Simulation summary

Within r2SCAN+SOC, Co2NiAl (space group P4/mmm) is found to have a density of states within about 0.2 eV of the Fermi energy of 0.648 states/eV per atom, a maximum local spin moment of 1.655 μB and a maximum absolute m_orb over all atomic sites of 0.067 μB.

Within r²SCAN, Ti3Ir2ZnGaAl2 (space group Amm2, orthorhombic) is found to have a density of states within about 0.2 eV of the Fermi energy of 0.724 states/eV per atom.

Within LAK, AuPd (space group I4_1/amd, tetragonal) (constrained to the PtPd lattice) is found to have a density of states within about 0.2 eV of the Fermi energy of 0.445 states/eV per atom.

Within HSE12s, AgAl5 (space group P-3m1, trigonal) is found to have a density of states within about 0.2 eV of the Fermi energy of 0.321 states/eV per atom.

Within HSE, Cu2GaZn3 (space group P-4m2, tetragonal) (constrained to the Cu2GaAl3 lattice) is found to have a density of states within about 0.2 eV of the Fermi energy of 0.288 states/eV per atom.

Within GGA-PBEsol, Ta2WMoN4 (space group Pmm2, orthorhombic) is found to have a density of states within about 0.2 eV of the Fermi energy of 0.384 states/eV per atom, an arithmetic mean of the Voigt and Reuss shear moduli of 190.2 GPa, a Young's modulus (Voigt–Reuss–Hill average) of 488.1 GPa, a Poisson's ratio (Voigt–Reuss–Hill average) of 0.283, a longitudinal wave velocity of the polycrystalline aggregate of 6.688 km/s and a speed of sound (shear waves, polycrystal) of 3.678 km/s.

In2Ga2Sb3As (space group P3m1, trigonal) (biaxially strained by +1.5% in the (0001) plane) was studied in HSE, where its density of states within about 0.2 eV of the Fermi energy equals 0.040 states/eV per atom, its energy relative to the unstrained structure equals 4.470 meV per atom and its mean in-plane stress (negative in compression) equals 1.525 GPa.

Within r²SCAN, Ti3Mo (space group Cmmm, orthorhombic) is found to have a density of states within about 0.2 eV of the Fermi energy of 1.377 states/eV per atom.

Within MS2, YGa2Ge2 (space group P-3m1, trigonal) is found to have a density of states within about 0.2 eV of the Fermi energy of 0.279 states/eV per atom.

Co2MnAl (space group P4/mmm, tetragonal) was studied in PBEsol+SOC, where its density of states within about 0.2 eV of the Fermi energy equals 0.483 states/eV per atom, its maximum local spin moment equals 2.751 μB and its maximum absolute m_orb over all atomic sites equals 0.021 μB.

Within HSEsol+SOC, Cr3Si-type Ti3Pt is found to have a density of states within about 0.2 eV of the Fermi energy of 0.865 states/eV per atom.

SnGe2 (space group P-3m1, trigonal) (biaxially strained by +1% in the (0001) plane) was studied in GGA-PBEsol, where its density of states within about 0.2 eV of the Fermi energy equals 0.066 states/eV per atom, its energy relative to the unstrained structure equals 2.053 meV per atom and its mean in-plane stress (negative in compression) equals 1.204 GPa.

Within HISS, Mo3Ni (space group Pm-3n, cubic) (constrained to the Ta3Ni lattice) (remark: doubtful: the cells may be in different spin or electronic states, so their differences needn't come from the stated change) is found to have a density of states within about 0.2 eV of the Fermi energy of 0.757 states/eV per atom.

BaIr2As2 (space group I4/mmm, tetragonal) was studied in HSE, where its density of states within about 0.2 eV of the Fermi energy equals 0.445 states/eV per atom.

YCo2Ge2 (space group I4/mmm, tetragonal) (+3% biaxial strain in (001), no Poisson relaxation) was studied in BEEF-vdW, where its density of states within about 0.2 eV of the Fermi energy equals 0.920 states/eV per atom, its energy relative to the unstrained structure equals 22.94 meV per atom and its mean in-plane stress (negative in compression) equals 7.162 GPa.

V6RuMo (space group Amm2) was studied in r²SCAN, where its density of states within about 0.2 eV of the Fermi energy equals 1.017 states/eV per atom.

Within HSE, CaPtMnSi2 (space group I-4m2, tetragonal) is found to have a density of states within about 0.2 eV of the Fermi energy of 0.327 states/eV per atom, a spin polarization ratio near the Fermi energy of 25.76 % and a maximum local spin moment of 4.019 μB.

Within GGA-PBEsol, LuZrN2 (space group R-3m) is found to have a density of states within about 0.2 eV of the Fermi energy of 0.232 states/eV per atom, an average band velocity magnitude at EF of 8.403 10⁵ m/s, an arithmetic mean of the Voigt and Reuss shear moduli of 170.4 GPa, a Young's modulus (Voigt–Reuss–Hill average) of 409.8 GPa, an elastic constant C11 of 453.9 GPa and an elastic constant C12 of 110.6 GPa.

Within SOGGA, Mg3ScAg4 (space group P4/mmm) is found to have a density of states within about 0.2 eV of the Fermi energy of 0.463 states/eV per atom.

Within r2SCAN+rVV10, V4SnN2O (space group P-6m2, hexagonal) is found to have a density of states within about 0.2 eV of the Fermi energy of 0.800 states/eV per atom.

Within SOGGA11, LaScS2 (space group P4/mmm, tetragonal) is found to have a density of states within about 0.2 eV of the Fermi energy of 0.600 states/eV per atom and an average band velocity magnitude at EF of 6.029 10⁵ m/s.

TiPdAl (space group P6_3/mmc, hexagonal) was studied in HSE, where its density of states within about 0.2 eV of the Fermi energy equals 0.497 states/eV per atom.

Within AM05, Sc2AlIn (space group Fm-3m) is found to have a density of states within about 0.2 eV of the Fermi energy of 0.501 states/eV per atom, an average band velocity magnitude at EF of 2.778 10⁵ m/s, an arithmetic mean of the Voigt and Reuss shear moduli of 30.44 GPa, a Young's modulus (Voigt–Reuss–Hill average) of 80.63 GPa, an elastic constant C11 of 84.23 GPa and an elastic constant C12 of 72.76 GPa.

Ga4N3As (space group P3m1, trigonal) (+3% biaxial strain in (10-10), no Poisson relaxation) was studied in AM05, where its density of states within about 0.2 eV of the Fermi energy equals 0.105 states/eV per atom.